DFT results

LAK on r2SCAN geometries run on amorphous InGaZnO4, O atom (bonded to 3 In at 2.07 to 2.21 Å), defect-free, quenched sample 6 (remark: such values missed their lab check; a learned potential made the glass) finished: quadrupole coupling C_Q of ¹⁷O = 3.86 MHz